Simulation summary

elementary step *H2O + *O → 2 *OH over Ru(10-11) by RPBE//rev-vdW-DF2 (remark: not checked against measurements) → surface reaction energy ΔE, each adsorbate in its own cell 0.07 eV